* Al-substituted m-phase ZrO2 (P21/c) with an Al cation fraction of 12.5% and a compensating O-vacancy fraction of 3.12%, stress-free, one quasi-random Zr28Al4O62 cell: HSE06 (remark: not checked against measurements) calculated E_g (counting any defect levels) 5.31 eV
* tetragonal P42/nmc Hf0.5Zr0.5O2 with Mg substituting 3.12% of the cation sites and charge-compensating vacancies on 1.56% of the O sites, clamped to the polar phase's (111) plane at +1% biaxial strain, in its own lowest orientation, one quasi-random Zr16Hf15MgO63 cell: PBEsol (remark: not checked against measurements; the tetragonal cell is distorted, and is tetragonal only on average) calculated E_g (counting any defect levels) 4.07 eV
* rocksalt-structured Al0.83Sc0.17N with substitutional Y at a cation fraction of 16.7%, stress-free, one quasi-random Al32Sc8Y8N48 cell: r²SCAN (remark: the same calculation in HSE06 missed its lab check) calculated E_g (counting any defect levels) 1.59 eV
* orthorhombic Pca2₁ HfO2 with Ce on 6.25% of cation sites, the dopants ordered in consecutive neighbouring cation planes perpendicular to the polar phase's b axis, stress-free, Hf30Ce2O64 cell, uniform polarization reversal through the tetragonal structure: HSE06 on r²SCAN+rVV10 geometries calculated E_g (at the transition state) 4.25 eV
* tetragonal (P42/nmc) Hf0.5Zr0.5O2 with La on 6.25% of the cation sites and P on 6.25% of the cation sites, stress-free, one quasi-random Hf14Zr14La2P2O64 cell: HSE06 (remark: not checked against measurements; the tetragonal cell is distorted, and is tetragonal only on average) calculated E_g (counting any defect levels) 5.73 eV
* Ga-substituted m-phase ZrO2 (P21/c) with a Ga cation fraction of 6.25% and a compensating O-vacancy fraction of 1.56%, stress-free, one quasi-random Zr30Ga2O63 cell: LDA (remark: not checked against measurements) calculated E_g (counting any defect levels) 3.53 eV
* Sr-substituted m-phase Hf0.5Zr0.5O2 (P21/c) with a Sr cation fraction of 3.12% and a compensating O-vacancy fraction of 1.56%, clamped to the polar phase's (001) plane at -3% biaxial strain, in its own lowest orientation, one quasi-random Zr16Hf15SrO63 cell: HSE06 on r²SCAN+rVV10 geometries (remark: not checked against measurements) calculated E_g (counting any defect levels) 5.36 eV
* Mg/Ti co-substituted wurtzite GaN with cation-site fractions of 8.33% Mg and 8.33% Ti, (0001) film at 0% biaxial strain, one quasi-random Ga40Mg4Ti4N48 cell: HSE06 on r²SCAN+rVV10 geometries (remark: this method missed its lab check) calculated E_g (counting any defect levels) 2.98 eV
* Gd-substituted m-phase Hf0.5Zr0.5O2 (P21/c) with a Gd cation fraction of 18.8% and a compensating O-vacancy fraction of 4.69%, stress-free, one quasi-random Hf13Zr13Gd6O61 cell: r²SCAN (remark: not checked against measurements; 4f levels left out) calculated E_g (counting any defect levels) 4.18 eV
* Gd-substituted m-phase HfO2 (P21/c) with a Gd cation fraction of 6.25% and a compensating O-vacancy fraction of 1.56%, clamped to the polar phase's (001) plane at +2% biaxial strain, in its own lowest orientation, one quasi-random Hf30Gd2O63 cell: r²SCAN+rVV10 (remark: not checked against measurements; 4f levels left out) calculated E_g (counting any defect levels) 4.29 eV
* non-polar orthorhombic (Pbcn) HfO2 with Si on 6.25% of the cation sites, with the dopants filling adjacent cation planes in turn, normal to the polar phase's b axis, stress-free, Hf30Si2O64 cell: HSE06 on r²SCAN+rVV10 geometries (remark: not checked against measurements) calculated E_g (counting any defect levels) 6.12 eV
* monoclinic (P21/c) Hf0.5Zr0.5O2 with Al on 12.5% of the cation sites, Ge on 6.25% of the cation sites and compensating vacancies on 3.12% of the O sites, stress-free, one quasi-random Hf13Zr13Al4Ge2O62 cell: r²SCAN (remark: not checked against measurements) calculated E_g (counting any defect levels) 3.98 eV
* monolayer NbOBr2 in the NbOI2 structure, at -4% biaxial strain, relaxed from a polar start: r²SCAN+rVV10 (remark: not checked against measurements; it has no polar well) calculated E_g 1.13 eV
* wurtzite-structure AlN with 6.25% cation-site occupancy by germanium and 2.08% charge-compensating metal-site vacancies, stress-free, one quasi-random Al44Ge3N48 cell: HSE06 (remark: this method missed its lab check) calculated E_g (counting any defect levels) 3.98 eV
* Mg-doped polar orthorhombic HfO2 (Pca2₁) with Mg on 3.12% of cation sites and charge-compensating vacancies on 1.56% of O sites, (111) film at -3% biaxial strain, one quasi-random Hf31MgO63 cell: r²SCAN (remark: not checked against measurements) calculated E_g (counting any defect levels) 4.32 eV
* rutile TiO2, (101) film at -0.5% biaxial strain, space group P21/c: HSE06 on r²SCAN+rVV10 geometries (remark: not checked against measurements) calculated E_g 3.41 eV
* cerium-doped ZrO2 in the polar Pca2_1 phase, Ce on 6.25% of cation sites, (001) film at 0% biaxial strain, one quasi-random Zr30Ce2O64 cell, lowest unconstrained path found for polarization reversal in 32 formula units: HSE06 on r²SCAN+rVV10 geometries calculated E_g (at the transition state) 4.12 eV
* wurtzite GaN with Sc on 45.8% of the cation sites, stress-free, one quasi-random Ga26Sc22N48 cell, lowest unconstrained path found for polarization reversal in 48 formula units: HSE06 on r²SCAN+rVV10 geometries calculated E_g (at the transition state) 3.34 eV
* o-ZrO2 (Pca21) with 6.25 cation % La filled layer by layer into adjacent cation planes stacked along [001] and compensating vacancies at 1.56% of the O positions, stress-free, Zr30La2O63 cell, lowest unconstrained path found for polarization reversal in 32 formula units: HSE06 on r²SCAN+rVV10 geometries calculated E_g (at the transition state) 5.17 eV
* 180° domain wall of (100) orientation in ZrO2 in its polar orthorhombic Pca2_1 structure, with the tetragonal pattern kept and the polar layers in register, strained across the polar axis by +1.5% along a and 0% along b: r²SCAN+rVV10 (remark: not checked against measurements) calculated E_g (of a single domain, on the supercell's k-mesh) 4.37 eV, calculated E_g (with the walls, on the supercell's k-mesh) 4.40 eV, upward shift of the valence band top from its single-domain position 0.00 eV, conduction band minimum relative to that of a single domain 0.03 eV
* h-BN-like Al0.75Sc0.25N with 8.33% Ga substitution on the cation sublattice, layers constrained to be planar, clamped to the wurtzite phase's (0001) plane at -1% biaxial strain, one quasi-random Al32Sc12Ga4N48 cell: HSE06 on r²SCAN+rVV10 geometries (remark: this method missed its lab check) calculated E_g (counting any defect levels) 2.95 eV
* rutile TiO2 supercell (8 formula units) with 1 Zr substituting for Ti, (101) film clamped to the lattice of SnO2, space group P1: PBEsol (remark: not checked against measurements; for one orientation of the dopants) calculated E_g 2.21 eV
* tetragonal P42/nmc Hf0.5Zr0.5O2 with Sc substituting 6.25% of the cation sites and charge-compensating vacancies on 1.56% of the O sites, clamped to the polar phase's (111) plane at -1% biaxial strain, in its own lowest orientation, one quasi-random Hf15Zr15Sc2O63 cell: r²SCAN (remark: not checked against measurements) calculated E_g (counting any defect levels) 4.52 eV
* B3-type GaN with Sb at 25% cation-site occupancy, stress-free, one quasi-random Ga36Sb12N48 cell: HSE06 on r²SCAN+rVV10 geometries (remark: this method missed its lab check) calculated E_g (counting any defect levels) 1.14 eV
* 8-formula-unit cell of α-PbO2-phase TiO2 containing 1 Be and 2 Ta in place of Ti atoms, lowest arrangement found, stress-free, space group P1: HSE06 on r²SCAN+rVV10 geometries (remark: not checked against measurements; the α-PbO2-type cell is partly reconstructed; the α-PbO2-type cell's phonons weren't tested) calculated E_g 4.40 eV
* Gd-doped polar orthorhombic ZrO2 (Pca2₁) with Gd on 6.25% of cation sites and charge-compensating vacancies on 1.56% of O sites, (001) film at +3% biaxial strain, one quasi-random Zr30Gd2O63 cell, uniform polarization reversal with the polar and spacer layers swapping roles: HSE06 on r²SCAN+rVV10 geometries (remark: 4f levels left out) calculated E_g (at the transition state) 5.08 eV
* antipolar orthorhombic (Pbca) HfO2 with Sc on 6.25% of the cation sites, compensating vacancies on 1.56% of the O sites and uncompensated vacancies on 1.56% of the O sites, stress-free, one quasi-random Hf30Sc2O62 cell: HSE06 on r²SCAN+rVV10 geometries (remark: not checked against measurements) calculated E_g (counting any defect levels) 2.11 eV
* rutile-type TiO2 with 2 substitutional Ga on the Ti sublattice and 1 vacancy on the O sublattice per 24-formula-unit cell, lowest arrangement found, stress-free, space group Amm2: LDA (remark: not checked against measurements) calculated E_g 1.87 eV
* layer-ordered B-substituted AlN (layered hexagonal, no buckling allowed, 16.7 cation% B in total, all in alternate basal planes), stress-free, Al40B8N48 cell: HSE06 on r²SCAN+rVV10 geometries (remark: this method missed its lab check) calculated E_g (counting any defect levels) 4.36 eV
* polar orthorhombic (Pca21) ZrO2 with Al on 6.25% of the cation sites and compensating vacancies on 1.56% of the O sites, clamped to the polar phase's (001) plane at 0% biaxial strain, in its own lowest orientation, one quasi-random Zr30Al2O63 cell: PBEsol (remark: not checked against measurements) calculated E_g (counting any defect levels) 3.58 eV
* anatase TiO2 with 2 Nd for Ti and 1 O vacancy in 16 formula units, lowest arrangement found, stress-free, space group P1: HSE06 on r²SCAN+rVV10 geometries (remark: not checked against measurements; 4f levels left out) calculated E_g 3.68 eV
* wurtzite Al0.75Sc0.25N with La on 16.7% of the cation sites, (0001) film at -3% biaxial strain, one quasi-random Al28Sc12La8N48 cell, lowest unconstrained path found for polarization reversal in 48 formula units: HSE06 on r²SCAN+rVV10 geometries (remark: the saddle is unconfirmed) calculated E_g (at the transition state) 3.19 eV